{"compound": "dissociation of adsorbed MoO2Br2 into adsorbed MoOBr2 and O on O-precovered Mo(110) (10.7 O atoms per nm²)", "system": "slab area 1.12 × 10⁻¹⁴ cm² per cell", "method": "r²SCAN+rVV10//rev-vdW-DF2", "remark": "the same calculation in rev-vdW-DF2 missed its lab check on clean surfaces' barriers; the layer rearranges into a higher form than its reference, and a lower one may exist; it may split as it lands; the layer has a lower arrangement that the search missed; the saddle has no imaginary mode on a rigid slab; an earlier saddle may be higher", "transition-state energy relative to the adsorbed reactant [eV]": 0.72}
{"compound": "methylated silica glass (SiCOH) with three Si atoms per methyl group (simulation cell Si30C10O55H30)", "system": "reaction Si-CH3 + HF → Si-F + CH4 of one molecule with one Si-CH3 bond, cleavage product of one typical scissile bond (1.83 Å), from attack at Si bearing 3 O and 1 C, leaving-group C attached to 3 H and 1 Si at 110°, 111° and 112° to the original bond", "method": "r²SCAN+rVV10", "remark": "the glass is a bond-switching model", "distance from the molecule-derived F to the attacked Si site [Å]": 1.58}
{"compound": "the gas-phase dissociation TiHF3⁻ → TiF3⁻ + H", "method": "ωB97M-V//ωB97X-D3(BJ)", "remark": "not checked against measurements", "0 K dissociation energy [eV]": 2.94}
{"compound": "amorphous InZnO_x (In/Zn = 1/1)", "system": "In atom (with a share of the trapped electrons; neighbours O at 2.11, 2.16, 2.16, 2.25 and 2.27 Å; nearest metal In at 2.82 Å; 3.74 Å from the defect) at an O vacancy holding one H (charge -1; as H on metal; the missing O was bonded to 1 In and 3 Zn; nearest metals Zn at 1.8 Å, Zn at 2.1 Å, In at 2.2 Å, Zn at 2.4 Å and Zn at 3.3 Å)", "method": "LAK on r²SCAN geometries", "remark": "such values missed their lab check, which had only other elements; a learned potential made the glass; it may ionize in a larger cell; metals trap two of the electrons, and in HSE06 such forms are almost never as stable as charge +1", "quadrupole coupling constant C_Q of ¹¹⁵In [MHz]": 193, "electric field gradient asymmetry parameter": 0.61}
{"compound": "reaction Ir(EtCp)(cod)(g) → Ir(s) + 39/4 C(s) + 21/4 CH4(g)", "system": "cod: 1,5-cyclooctadiene", "method": "optB88-vdW//rev-vdW-DF2", "remark": "this method missed its lab check, putting depositions too far uphill", "ΔE_elec of reaction [eV]": -5.98, "Gibbs reaction energy at 200 °C, all gases at 1 bar each [eV]": -9.04, "Gibbs reaction energy at 300 °C, all gases at 1 bar each [eV]": -9.61, "Gibbs reaction energy at 400 °C, all gases at 1 bar each [eV]": -10.15}
{"compound": "bare Ru(0001)", "system": "C atom (in C6H6N; bonded to N and 2 C) of the adsorbed product of the step aniline → NHPh* + H* (aniline dissociates at a bond to H), coverage 0.99 per nm²", "method": "r²SCAN+rVV10", "remark": "the product may have lower forms", "bond length d(C-N) [Å]": 1.36, "length of the C–C bond [Å]": 1.45, "vertical offset Δz from the highest non-H atom of the pre-adsorption surface [Å]": 2.1}
{"compound": "solid Y(C5Me5)2(allyl)", "system": "molecular solid, space group: P21/c, formula units per primitive cell: 4", "method": "PBE0-D4//rev-vdW-DF2", "remark": "the same calculation in rev-vdW-DF2 missed its lab check on differences between like compounds", "electronic sublimation energy (no vibrational corrections) [kJ/mol]": 104.5, "enthalpy of sublimation at 298 K, estimated as the static sublimation energy minus 2RT [kJ/mol]": 99.5, "D4 contribution to ΔE_sub (static) [kJ/mol]": 123.0}
{"compound": "α-Al2O3 (0001) (hydroxylated, bridging OH: 15.3 nm⁻²)", "system": "surface O atom (bonded to 2 H and 2 Al; donating an H bond to I, donating 2 H bonds to O; level with the adsorbate-free surface's top heavy atom) beside reacted HI (split into I (with no bond to the surface) and H (on O)), coverage = 0.73/nm2", "method": "r²SCAN on r²SCAN+rVV10 geometries", "remark": "other products may be lower", "ground-state partial charge on O from Bader analysis [e]": -1.48, "net Bader charge of the core-ionized oxygen atom, core-hole charge included [e]": -0.96}
{"compound": "hydroxylated hexagonal La2O3(0001), with 10.0 OH per nm²", "system": "Hf atom (in C4H12HfN2; bonded to 2 N, and to 3 O of the surface) of the adsorbed product of the step O-H* + O-Hf(NMe2)3* → (O)2Hf(NMe2)2* + HNMe2 (earlier: Hf(NMe2)4 binds at O-H and loses NMe2 as HNMe2), coverage 0.83 per nm²", "method": "r²SCAN on r²SCAN+rVV10 geometries", "remark": "one of several forms of this termination; the surface is metastable, as it has a lower form; the product may have lower forms", "ground-state partial charge on Hf from Bader analysis [e]": 2.45}
{"compound": "GaP", "space_group": "F-43m, no. 216", "system": "1/2[1-10](111) slip, cut through the narrowly spaced double layer, i.e. the glide set", "method": "DFT (r2SCAN)", "magnitude of the slip vector [Å]": 3.855}
{"compound": "otherwise bare Si(001)-2×1", "system": "band of the symmetric Si-H stretch of SiH2 bonded to two Si (one mode per cell) at the reacting site before the step SiH2* → Si* + H2(g) (bridging the two atoms of one dimer (Si and Si)), computational cell 2.4 nm² in area", "method": "DFT (PBEsol)", "remark": "not checked against measurements", "infrared band strength per cell for out-of-plane polarisation [km/mol]": 30}
{"compound": "the gas-phase dissociation MoO2(NEt2)⁻ → MoO2 + NEt2⁻", "method": "ωB97M-V//ωB97X-D3(BJ)", "remark": "not checked against measurements", "0 K dissociation energy [eV]": 4.79}
{"compound": "O vacancy in amorphous Ga–Zn–O with a cation ratio Ga:Zn of 2:1", "system": "simulation cell of 168 atoms, sample ID 7, Fermi level at the conduction band bottom, energies vs. ½O2", "method": "DFT (r2SCAN)", "remark": "a learned potential made the glass; not checked against measurements", "site-minimum formation energy, charge 0 [eV]": 3.09}
{"compound": "isolated Pd⁰–Pd⁰ atom pair", "system": "lowest-lying state found, central collision (b = 0), energy in the centre-of-mass frame", "method": "scalar-relativistic CCSD(T)", "remark": "not checked against measurements", "minimum approach distance at an energy of 1000 eV [Å]": 0.699, "minimum approach distance at an energy of 3000 eV [Å]": 0.502}
{"compound": "zb-GaN:Zn,Si with Zn on 8.33% and Si on 8.33% of cation sites", "system": "cell and ions relaxed to zero stress, single Ga40Zn4Si4N48 SQS cell", "method": "r²SCAN+rVV10", "mean Ga charge state from Bader partitioning, positive for electron loss [e]": 1.66, "mean Si charge state from Bader partitioning, positive for electron loss [e]": 3.14, "mean Zn charge state from Bader partitioning, positive for electron loss [e]": 1.11, "mean N charge state from Bader partitioning, positive for electron loss [e]": -1.73}
{"compound": "amorphous InGaZnO_x (In/Ga/Zn molar ratio 5/1/6)", "system": "Zn atom (neighbours O at 1.89, 1.92 and 1.95 Å; nearest metal Zn at 2.77 Å; 1.81 Å from the defect) at an O vacancy (charge +1; the missing O was bonded to 1 In, 1 Ga and 2 Zn; nearest metals Zn at 1.8 Å, Zn at 1.8 Å, In at 2.6 Å, Ga at 2.9 Å and Zn at 3.5 Å)", "method": "HSE06 on r²SCAN geometries", "remark": "a learned potential made the glass; it may ionize in a larger cell; this form is never the stable one in HSE06", "spin-up minus spin-down s-electron count in the atomic PAW sphere [electrons]": 0.041, "p-projected spin density integrated over the atomic PAW sphere [electrons]": 0.048, "d-orbital spin population in the atom's PAW sphere [electrons]": 0.007}
{"compound": "*SiHI3 → *SiI3 + *H on Mo3Si(110) (Si-terminated)", "method": "RPBE//rev-vdW-DF2", "remark": "it probably has a faster way to split; only an estimate, as no saddle converged", "transition-state energy relative to the adsorbed reactant [eV]": 0.92, "E_TS relative to the gas-phase reactant [eV]": 0.21}
{"compound": "gaseous Ta(NtBu)(OH)3", "system": "name: (tert-butylimido)trihydroxotantalum", "method": "binary-encounter-Bethe (BEB) theory on Hartree-Fock orbitals with an ωB97M-V threshold", "remark": "not checked against measurements; Hartree-Fock's electronic state may differ from DFT's", "total electron-impact ionization cross section at the peak [Å²]": 21.6, "energy of the electron-impact ionisation cross-section maximum [eV]": 82}
{"compound": "(benzene)(1,3-cyclohexadiene)ruthenium adsorbed on bare Cu(111)", "system": "associative (non-dissociative) adsorption at 1.14 nm⁻²", "method": "vdW-DF2", "remark": "the same calculation in r2SCAN+rVV10 missed its lab check", "E_ad (negative values indicate attraction to the surface) [eV]": -0.55}
{"compound": "Sn_2 on the α-cristobalite SiO2(101) surface, surface F concentration 4.9 nm⁻²", "system": "not reacted with the substrate", "method": "r²SCAN+rVV10", "remark": "this method missed its lab check; the flat form isn't level", "energy of the heaped or upright form less the flat-lying form [eV]": 0.01}
{"compound": "one extra H2O molecule (intact or dissociated into two OH groups) in amorphous In-Ga-Zn-O (In:Ga:Zn = 4:2:3)", "system": "at a site beside a void where it rests at charge 0 as two hydroxyls, with O bonded to Zn at 2.12 Å, In at 2.18 Å, In at 2.21 Å, and O bonded to In at 2.19 Å, In at 2.25 Å, In at 2.43 Å, Fermi level at the conduction band minimum, against water vapour", "method": "DFT (r2SCAN)", "remark": "a learned potential made the glass; not checked against measurements, and a related check on crystals missed; without dispersion; one site in one model", "charged-state formation energy (q = 0) [eV]": -1.28}
{"compound": "bare (010) surface of NiSi (space group Pnma, b < a and b < c)", "system": "surface Si atom (bonded to H, 4 Ni and Si; 0.1 Å above the adsorbate-free surface's top heavy atom) beside reacted GeH4 (split into GeH3 (on Ni and Si) and H (on Si)), coverage = 0.89/nm2", "method": "PBEsol ΔSCF on r²SCAN+rVV10 geometries", "remark": "its lab check passed, but had no case like this; the thin slab distorts; the surface is metastable, as it has a lower form; other products may be lower", "Si 2p3/2 BE (vs. E_F, one-point calibration to experiment) [eV]": 99.36, "ΔBE(Si 2p3/2) vs. the substrate peak [eV]": -0.40}
{"compound": "amorphous In2O3", "system": "O atom (bonded to 3 In; 3.91 Å from the defect) at interstitial H (charge -1; as H on metal; nearest metals In at 1.8 Å, In at 1.9 Å, In at 3.2 Å, In at 3.3 Å and In at 3.4 Å)", "method": "HSE06 on r²SCAN geometries", "remark": "such values missed their lab check; a learned potential made the glass; usually not the lowest form at this charge; includes a lasting rearrangement of the glass", "¹⁷O C_Q [MHz]": 4.13}
{"compound": "an antiparallel bilayer of boron phosphide on WS2 sliding from AbA Ba to AbA Cb stacking", "system": "sites lettered from the bottom, anions in capitals, strained to a common lattice", "method": "DFT (LDA)", "remark": "not checked against measurements", "lattice parameter [Å]": 3.156, "Δ(V_vac,top − V_vac,bottom) [mV]": 146.3, "2D ferroelectric polarization (half the magnitude of the out-of-plane dipole change per area on switching) [pC/m]": 0.648, "sliding barrier (out of AbA Cb stacking) [meV per unit cell]": 29.75, "sliding barrier per area (out of AbA Cb stacking) [meV/Å²]": 3.448, "sliding barrier (out of AbA Ba stacking) [meV per unit cell]": 0.35}
{"compound": "P21/c monoclinic phase of ZrO2 with Y dopants on 6.25% of cation sites and Ta co-dopants on 6.25%", "system": "epitaxially strained to the (001) plane of the polar phase at -2% biaxial strain, in its own lowest-energy orientation, single Zr28Y2Ta2O64 SQS", "method": "DFT (PBEsol)", "remark": "not checked against measurements", "average clamped static dielectric constant": 19.9, "out-of-plane static dielectric constant (constant strain, long axis parallel to the film normal, twofold axis perpendicular to it)": 16.6, "mean optical dielectric constant": 5.33, "lowest principal static dielectric constant at constant strain": 16.4, "median principal value of the static relative permittivity tensor, constant strain": 21.0, "greatest principal value of the static relative permittivity tensor at zero strain change": 22.1}
{"compound": "TiSi", "space_group": "Pnma, no. 62", "system": "F interstitial migration, [001] direction, where diffusivity is lowest", "method": "r²SCAN+rVV10 + harmonic transition-state theory on rescaled r²SCAN geometries and vibrations", "remark": "not checked against measurements; most of the impurity would be trapped at vacancies, so a measured diffusivity would be lower", "log₁₀[D(100 °C)/(m² s⁻¹)]": -27.4, "log₁₀[D(400 °C)/(m² s⁻¹)]": -17.9, "log₁₀[D(800 °C)/(m² s⁻¹)]": -13.5, "activation energy for diffusion from the Arrhenius slope at 400 °C [eV]": 1.58, "common logarithm of the diffusion frequency factor D₀ in m²/s at 400 °C": -6.1}
{"compound": "gas-phase ion-pair dissociation e⁻ + MnH(CO)3 → Mn(CO)3⁺ + H⁻ + e⁻", "method": "CCSD(T)//ωB97X-D3(BJ)", "remark": "not checked against measurements; some of this molecule's thresholds have a large triples correction; a ground state's spin is unsure; spin-contaminated", "thermochemical threshold at 0 K [eV]": 8.42}
{"compound": "Cl at the asymmetric 35.4° grain boundary (1 -4 1)/(-11 -4 5) (Σ27) in L12 Al3Sc", "system": "lowest-energy solute arrangement identified, 1.88 per nm²", "method": "PBEsol + Landauer transport", "remark": "the same calculation in r2SCAN missed its lab check on pure metals' clean boundaries; the solute changed the boundary's structure; a lower structure may exist", "solute-induced increase in specific grain boundary resistance [fΩ m²]": 0.27, "AR [fΩ m²]": 2.02, "electron reflection coefficient R (mean), (1 -4 1) side incidence [%]": 54.1, "electron reflection coefficient R (mean), (-11 -4 5) side incidence [%]": 53.1, "area-normalised Landauer conductance, G/A [×10¹⁵ S/m²]": 0.2660}
{"compound": "unimolecular decomposition MoCl2(CO)⁻ → Cl⁻ + MoCl(CO) in vacuum", "method": "ωB97M-V//ωB97X-D3(BJ)", "remark": "not checked against measurements", "0 K dissociation energy [eV]": 2.39}
{"compound": "Rh", "space_group": "Fm-3m, no. 225", "system": "Pb replacing Rh at the coherent twin interface with (111) twin plane", "method": "PBEsol on r²SCAN geometries", "remark": "not checked against measurements", "ΔE_seg (site adjacent to the fault plane, nearest position, negative = segregation favored) [eV]": -0.039, "ΔE_seg (most favorable site near the fault, negative = segregation favored) [eV]": -0.035}
{"compound": "fluorinated monoclinic HfO2(001), with 7.6 bridging F per nm², after replacing 0.9 O per nm² by 2 F each", "system": "1.05 nm² cell", "method": "r²SCAN+rVV10", "remark": "a rebuilt layer, which a real surface needn't reach; from a provisional projection; the starting surface has a lower form", "average ICOHP per intact back bond to F or O prior to modification, for surface Hf subsequently coordinated by 1 added F [eV]": -4.36, "average ICOHP of intact back bonds to F and O after modification, for surface Hf bonded to 1 added F [eV]": -4.43}
{"compound": "GaSb", "system": "Ge_Ga, charge state +1, free-carrier scattering neglected", "method": "HSE06 (partly with r²SCAN force constants) + T-matrix and Boltzmann transport", "remark": "the same calculation in r2SCAN missed its lab check on dopants that give free carriers; the defect's scattering is probably a little low; the change in the bonds probably reaches beyond the atoms calculated", "defect concentration for a 10% reduction in lattice thermal conductivity at 300 K [per cm³]": 2.1e+20}